xenon (Xe) (No. 225) by DFT-LDA => median of the optical transition energies 9.878 eV
magnesium telluride (MgTe) (No. 136), ε_[100] = +0.5%, uniaxial by r²SCAN => median of the optical transition energies 5.651 eV, energy relative to the unstrained structure -0.040 meV/atom, uniaxial stress σ (positive in tension) 0.017 GPa
Sb4S2Se3Te (Pm), on the lattice of In4S2Se3Te by mTASK => median of the optical transition energies 2.841 eV
LiBi2NbO6 (R3), R3 order with 67% unlike pairs by GGA-PBEsol (remark: doubtful: a label or description may not fit the structure that was computed) => median of the optical transition energies 5.460 eV, energy difference ΔE with respect to the R3 arrangement having 71% dissimilar-atom pairs 56.37 meV/atom
In2GaPAs2 (No. 6) by r²SCAN => median of the optical transition energies 4.008 eV
TiZr2S5Se (No. 8) by rev-vdW-DF2 => median of the optical transition energies 2.361 eV
Mg3ZnS3Te (No. 6) by TASK => median of the optical transition energies 8.157 eV
wurtzstannite CZTS, P = 12 GPa by GAM => median of the optical transition energies 5.635 eV
copper(I) dicyanamide (CuC2N3) (No. 63), applied [001]–[100] shear of +3.6% by r²SCAN => median of the optical transition energies 5.548 eV
La4TiZrO10 (No. 38) by GGA-PBEsol => median of the optical transition energies 7.602 eV
calcium hexafluorosilicate (CaSiF6) (No. 148) by GGA-PBEsol => median of the optical transition energies 16.43 eV
lithium aluminum selenide (LiAlSe2) (No. 39) by HSE => median of the optical transition energies 7.227 eV, energy relative to the ordered I-42d structure 52.58 meV/atom
Ba3ZnSe4 (No. 167) by r²SCAN => median of the optical transition energies 5.930 eV
NiAs-type barium oxide (No. 194), ε_biax = -2.4% in the (11-20) plane by r²SCAN => median of the optical transition energies 8.148 eV, energy relative to the unstrained structure 10.34 meV/atom, mean in-plane stress σ∥ (positive = tensile) -3.151 GPa
copper zinc silicon selenide (Cu2ZnSiSe4) (No. 31), P = 2 GPa by GGA-PBEsol => median of the optical transition energies 4.388 eV
Li2GeS3 (Imm2) by GGA-PBEsol => median of the optical transition energies 6.092 eV, hole effective mass (harmonic mean over directions) 1.040 m_0
stannite copper zinc germanium sulfide (No. 121), applied [001]–[100] shear of +1.5% by SOGGA => median of the optical transition energies 4.276 eV
Mg2AsN3 (No. 36), applied [100]–[001] shear of +2.25% by r²SCAN => median of the optical transition energies 8.497 eV, energy relative to the unstrained structure 1.661 meV/atom, tangential stress 1.949 GPa
Ba2CuInO3S (No. 129) by r²SCAN => median of the optical transition energies 6.805 eV
Sr2LuInTe4 (No. 10) by mBJ => median of the optical transition energies 4.322 eV
silver indium telluride (AgInTe2) (No. 29) by GW (G₀W₀@HSE06) (remark: doubtful: the run may have ended in a false, metastable or unconverged electronic or spin state) => median of the optical transition energies 3.762 eV
Ta3SBr7 (No. 8), ε_[010] = +3%, uniaxial by OFR2 => median of the optical transition energies 4.746 eV
TlAlPo2 (No. 140) by M11-L => median of the optical transition energies 3.886 eV
KAlSe2 (I4/mcm), -1.2% biaxial strain in the (001) plane by r²SCAN => median of the optical transition energies 6.652 eV, energy relative to the unstrained structure 1.551 meV/atom, mean in-plane stress σ∥ (positive = tensile) -0.754 GPa